Computed values

the aqueous cleavage of the Si-N bond of Si(NH2)(OH)2-N(SiH3)2 (a cluster model of silicon nitride) by HF with H3PO4, 3 further explicit waters, etchant at 1 mol/L, its parts already together, associative path by ωB97M-V/SMD//B3LYP-D4 (remark: this method missed its lab check) → ΔE<sub>elec</sub> of the reactant complex vs. separated reactants -84.7 kJ mol⁻¹, relative electronic energy of TS1 (Si–F formation and H transfer, separated reactants set to zero) -69.1 kJ mol⁻¹, first-intermediate (adduct) electronic energy relative to the free reactants -113.5 kJ mol⁻¹, E<sub>el</sub>(TS2, H transfer) − E<sub>el</sub>(separated reactants) -92.7 kJ mol⁻¹, INT2 (adduct) electronic energy relative to infinitely separated reactants -114.4 kJ mol⁻¹, TS3 electronic energy (Si-N bond breaks, vs. free reactants) -94.0 kJ mol⁻¹
aqueous-phase reaction of HF<sub>2</sub>⁻ with SiF<sub>3</sub>-SiH<sub>2</sub>OH (Si cluster model) that breaks the Si-Si bond, 3 extra explicit H2O, [etchant] = 1 M, associative pathway by ωB97M-V/SMD//B3LYP-D4 (remark: this method missed its lab check) → ΔE<sub>elec</sub> of the reactant complex vs. separated reactants -54.3 kJ mol⁻¹, ΔE<sub>elec</sub> of TS1 (Si-F formation) vs. separated reactants -55.5 kJ mol⁻¹, first-intermediate (adduct) electronic energy relative to the free reactants -93.5 kJ mol⁻¹, electronic energy of the second transition state relative to the separated reactants, Si-F forms and H transfer -71.9 kJ mol⁻¹, INT2 (adduct) electronic energy relative to infinitely separated reactants -90.6 kJ mol⁻¹, electronic energy of the third transition state relative to the separated reactants (Si-Si breaks) -45.2 kJ/mol